Q: What does MACE-MPA-0 (machine-learned potential) give for Ge2Si7C (space group Imm2, no. 44)?
A: The Debye temperature from elastic constants is 466.5 K.

Task: estimate the DFT (r2SCAN) result for Hf2NbGa (space group Cmcm).
Answer: Debye temperature from elastic constants 270.2 K

Task: estimate the PET-OMat-S (machine-learned potential) result for Au3Ge (space group Imm2, no. 44).
Answer: Debye temperature from elastic constants 117.6 K

Q: What does DFT (PBEsol) give for bridgmanite (MgSiO3)?
A: The Debye temperature from elastic constants is 1047 K.
Experimentally, MgSiO3 (Pnma) has a Debye temperature of 1090 K (perovskite, from elastic constants, low-temperature value, sound velocities).

Q: What does DFT (r2SCAN) give for CaLaPTe (space group R3m, no. 160)?
A: The Debye temperature from elastic constants is 285.1 K.

Task: estimate the DFT (r2SCAN) result for ZnWN2 (space group P63/mmc).
Answer: Debye temperature from elastic constants 510.4 K

Task: estimate the DFT (PBEsol) result for In2CS (space group I-42d, no. 122).
Answer: Debye temperature from elastic constants 317.4 K

Task: estimate the DFT (LDA) result for RuSi2 (space group P4/mmm, no. 123).
Answer: Debye temperature from elastic constants 565.0 K

Q: What does DFT (PBEsol) give for ordered Na0.5Li0.5NbS2 (space group P-3m1, no. 164)?
A: The Debye temperature from elastic constants is 471.3 K.

Q: What does GAM give for Cs2CuAuCl6 (space group I4/mmm)?
A: The Debye temperature from elastic constants is 136.1 K.

Q: What does DFT (PBEsol) give for Ni5AuIn2 (space group I4/mmm, no. 139)?
A: The Debye temperature from elastic constants is 339.2 K.

Task: estimate the DFT (r2SCAN) result for PbSiGe2 (space group Pmm2, no. 25).
Answer: Debye temperature from elastic constants 270.3 K

Task: estimate the DFT (r2SCAN) result for Ta2Nb3Hg (space group Cmmm, no. 65).
Answer: Debye temperature from elastic constants 266.0 K

Q: What does DFT (PBEsol) give for CrRh2 (space group I4/mmm, no. 139)?
A: The Debye temperature from elastic constants is 523.2 K.

Task: estimate the DFT (r2SCAN) result for BaSrPb2S4 (space group P2/m).
Answer: Debye temperature from elastic constants 247.8 K

Task: estimate the DFT (PBEsol) result for CdPb4SeTe4 (space group Imm2, no. 44).
Answer: Debye temperature from elastic constants 177.2 K

Q: What does MACE-MPA-0 (machine-learned potential) give for Zn3MnO4 (space group Pmmm)?
A: The Debye temperature from elastic constants is 455.6 K.

Task: estimate the DFT (PBEsol) result for ScTa5 (space group C2/m, no. 12).
Answer: Debye temperature from elastic constants 250.6 K

Q: What does rVV10 give for Sr2CdO2I2 (space group C2/m, no. 12)?
A: The Debye temperature from elastic constants is 196.5 K.

Q: What does DFT (PBEsol) give for Ni2Cu2Sn3 (space group Amm2, no. 38)?
A: The Debye temperature from elastic constants is 268.3 K.

Task: estimate the hybrid DFT (HSE06) result for Li2Ga2SiS6 (space group Cc, no. 9) (in the Li2In2SiS6 lattice).
Answer: Debye temperature from elastic constants 322.0 K

Q: What does DFT (PBEsol) give for B2Al4As5P (space group P3m1, no. 156)?
A: The Debye temperature from elastic constants is 436.6 K.

Task: estimate the PET-OMAD-S (machine-learned potential) result for ordered AlP0.2As0.6Sb0.2 (space group Imm2, no. 44).
Answer: Debye temperature from elastic constants 356.9 K

Q: What does PET-OMAD-S (machine-learned potential) give for In4AlP3As2 (space group Imm2)?
A: The Debye temperature from elastic constants is 280.6 K.